* RhNiY4 (#15): DFT (r2SCAN) plasma frequency 2.42 eV, square root of the mean-square Fermi velocity 2.47 ×10⁵ m/s, ρλ 22.7 ×10⁻¹⁶ Ω m², ωp,min 1.67 eV, largest principal plasma frequency 2.83 eV, ρ × λ (best axis) 17.6 ×10⁻¹⁶ Ω m²
* NbZr (#59): DFT (r2SCAN) worst-axis ρ0λ 15.2 ×10⁻¹⁶ Ω m²
* AuBaSe3 (#11): r²SCAN+rVV10 computed energy band gap 0.00 eV
* SrPdAuSn2 (P4/nmm): DFT (r2SCAN) lightness (L*) 85, a* -3, colour coordinate b* 11, CIELAB chroma 12
* YPS (P4/nmm): DFT (r2SCAN) reflectance dip wavelength 450 nm, reflectance R(λ_dip) 22 %
* NpO(AsO4) (C2/c): r²SCAN shifted to the HSE06 gap refractive index along the b axis at 589 nm 1.86, refractive index at 589 nm normal to the bc plane 1.87, refractive index along the c axis at 589 nm 2.04
* Zn2PtCa2 (#12): DFT (r2SCAN) Pt 5d electron count per atom (filled states) 9.5, Pt 5d-band center vs. EF (occupied states) -3.23 eV, Zn 3d electron count per atom (filled states) 10, Zn 3d-band center vs. EF (occupied states) -7.39 eV
* AgPt2Pd8 (#12): DFT (r2SCAN) bulk modulus 187 GPa
* GaCu4La2Ge3 (#115): DFT (r2SCAN) N(EF) 0.37 per eV per atom
* InTi4C3 (#194): DFT (r2SCAN) E_form -0.91 eV per atom
* PbNa2Rb3F9 (#164): DFT (r2SCAN) closest Pb–F contact distance 2.07 Å, closest Na–F contact distance 2.18 Å, closest Rb–F contact distance 2.73 Å
* K2Zn2SbAs (P-6m2): r²SCAN+rVV10 K 3p electron count per atom (filled states) 6.0, DOS-weighted average of E − E_VBM over occupied K 3p states -14.75 eV, Zn 3d electron count per atom (filled states) 10, DOS-weighted average of E − E_VBM over occupied Zn 3d states -7.52 eV, Sb 5s electron count per atom (filled states) 1.7, DOS-weighted average of E − E_VBM over occupied Sb 5s states -9.32 eV
* La6TaO12 (R-3): DFT (r2SCAN) N(EF) 0.52 per eV per atom
* V3PtC (Imma): DFT (r2SCAN) V 3d electron count per atom (filled states) 3.8, V 3d-band center vs. EF (occupied states) -2.28 eV, Pt 5d electron count per atom (filled states) 8.9, Pt 5d-band center vs. EF (occupied states) -3.75 eV, C 2p electron count per atom (filled states) 3.4, C 2p-band center vs. EF (occupied states) -4.49 eV
* InRh4Sb3 (#6): DFT (r2SCAN) total DOS at the Fermi energy calculated with SOC 0.19 per eV per atom
* MgPt2Cu (I4/mmm): DFT (r2SCAN) Pt 5d electron count per atom (filled states) 9.3, Pt 5d-band center vs. EF (occupied states) -2.98 eV, Cu 3d electron count per atom (filled states) 9.8, Cu 3d-band center vs. EF (occupied states) -2.28 eV
* Zn3Pt4Ba2Ge (#115): DFT (r2SCAN) E_form -0.72 eV per atom
* Zn3ScGaO6 (R3m): DFT (r2SCAN) magnitude of the Ga quadrupole coupling constant 14.2 MHz, highest-frequency Ga NQR line 7.11 MHz
* Ag5Ni2La4 (#10): DFT (r2SCAN) unscreened free-carrier plasma energy ħω_p 3.14 eV, smallest eigenvalue of the unscreened plasma frequency tensor 2.71 eV, lowest-energy plasmon 10.37 eV, plasmonic quality factor −ε1/ε2 at 633 nm 0.26, solar absorptance αs (opaque) 40 %, daylight transmittance of a 10 nm film 31 %
* MnLiNaTe2 (#156): r²SCAN+rVV10 mean atomic volume 26.6 Å3/atom
* Au3Cs8I4 (#12): r²SCAN+rVV10 shifted to the HSE06 gap refractive index n (λ → ∞) 2.18, electronic dielectric constant 4.74, refractive index at a wavelength of 589 nm 1.82, birefringence Δn at long wavelengths 0.336, birefringence Δn at 589 nm 0.068, photon energy at which the direct absorption coefficient reaches 1 μm⁻¹ 0.50 eV
* Ir12Fe3Mo (#123): DFT (r2SCAN) closest Fe–Ir contact distance 2.66 Å, shortest Ir–Ir distance 2.69 Å, closest Mo–Ir contact distance 2.70 Å
* Cu6Ca2P5 (#139): DFT (r2SCAN) worst-axis ρ0λ 55.5 ×10⁻¹⁶ Ω m²
* In4Ca (#74): DFT (r2SCAN) R at λ = 450 nm 78 %, R at λ = 550 nm 80 %, R at λ = 633 nm 82 %, R at λ = 650 nm 82 %
* Mo3NbTi2 (#65): DFT (r2SCAN) closest Nb–Mo contact distance 2.72 Å, closest Ti–Mo contact distance 2.75 Å
* La3PdPt2 (R-3c): DFT (r2SCAN) mean atomic volume 26.8 Å3/atom
* H3S2 (#1): hybrid DFT (HSE06) computed energy band gap 4.66 eV
* FeOF (#26): hybrid DFT (HSE06) computed energy band gap 3.76 eV
* Y2TiPt4Si3 (P-4m2): DFT (r2SCAN) average atomic basin volume of yttrium from Bader analysis 14.8 Å^3, average atomic basin volume of titanium from Bader analysis 10.1 Å^3, average atomic basin volume of platinum from Bader analysis 24.2 Å^3, average atomic basin volume of silicon from Bader analysis 13.1 Å^3
* CaBa4S5 (#166): r²SCAN+rVV10 band gap pressure coefficient -36.8 meV/GPa, computed V(dE_g/dV) 1.80 eV, computed slope of the minimum direct gap vs. ln(V/V0) 2.12 eV, bulk modulus −V(∂P/∂V) 48.9 GPa
* Ga3Ir4NiY2 (#115): DFT (r2SCAN) average net Bader charge per Y atom 1.86 e, average net Bader charge per Ni atom 0.02 e, average net Bader charge per Ir atom -1.25 e, average net Bader charge per Ga atom 0.42 e
* Sc3IrO (R-3c): DFT (r2SCAN) (remark: metallic, and in good metals electrons carry most of the heat) B/G 2.64, longitudinal speed of sound 5.32 km/s, transverse elastic wave velocity vt 2.67 km/s, mean sound velocity vm 3.00 km/s, ΘD 353 K, minimum lattice thermal conductivity κ_min 0.93 W/mK